First-principles data

With r²SCAN, we obtain for orthorhombic ordered SrGa1.5Al0.5 (Fmmm, #69) an absorption cross section per unit volume of a small sphere in water from 400 to 700 nm of 16 μm²/μm³ and an absorption cross section per unit volume of a small sphere in water from 700 to 1350 nm of 5.2 μm²/μm³.